a wurtzite AlN(0001) capacitor with short-circuited W(110) electrodes (8 cation planes thick, bcc W strained to fit the film, abrupt single-domain model, polarized from bottom to top, with one N vacancy in the layer of cation plane 2 from the bottom, one per 42 Å², neutral cell, planes counted from the interface that the polarization points away from) was studied in r²SCAN+rVV10 (remark: not checked against measurements), where its average atoms-in-molecules (AIM) charge per cation in cation layer 7 equals 2.39 e and its average atoms-in-molecules (AIM) charge per cation in cation layer 8 equals 2.19 e.
Within r²SCAN+rVV10, a metal-ferroelectric-metal stack of (001)-oriented P4mm PbTiO3 and Pt(001) electrodes at zero bias (17 cation planes thick, ending in TiO2, fcc Pt strained to fit the film, abrupt single-domain model, with Al in place of all the outermost cations at its top interface, polarized toward the top interface, planes counted from the interface that the polarization points away from) (remark: not checked against measurements) is found to have an average atoms-in-molecules (AIM) charge per cation in cation layer 7 of 2.30 e, an average atoms-in-molecules (AIM) charge per cation in cation layer 8 of 1.43 e, an average atoms-in-molecules (AIM) charge per cation in cation layer 9 of 2.30 e, an average atoms-in-molecules (AIM) charge per cation in cation layer 10 of 1.43 e, an average atoms-in-molecules (AIM) charge per cation in cation layer 11 of 2.30 e and an average atoms-in-molecules (AIM) charge per cation in cation layer 12 of 1.43 e.
Within r²SCAN+rVV10, an MFM capacitor at V = 0 (film: Pca21 Hf0.5Zr0.5O2 (001), both electrodes: TiB2 (0001) with Ti termination) (8 cation planes thick, ordered alloy, AlB2-type TiB2 strained to fit the film, abrupt single-domain model, polarization counted from cubic fluorite, polarized from bottom to top, with one O moved from the film's outermost layer into the electrode at the bottom interface, one per 79 Å², neutral cell, planes counted from the interface that the polarization points away from) (remark: not checked against measurements) is found to have an average atoms-in-molecules (AIM) charge per cation in cation layer 7 of 2.62 e and an average atoms-in-molecules (AIM) charge per cation in cation layer 8 of 1.88 e.
Within r²SCAN+rVV10, a wurtzite AlN(0001) film sandwiched between O-terminated RuO2(101) electrodes under short-circuit conditions (8 cation planes thick, rutile RuO2 strained to fit the film, single domain, polarized from bottom to top, with one N moved from the film's outermost layer into the electrode at the top interface, one per 50 Å², neutral cell, planes counted from the interface that the polarization points away from) (remark: not checked against measurements; an electrode reconstructed) is found to have an average atoms-in-molecules (AIM) charge per cation in cation layer 7 of 2.27 e and an average atoms-in-molecules (AIM) charge per cation in cation layer 8 of 2.22 e.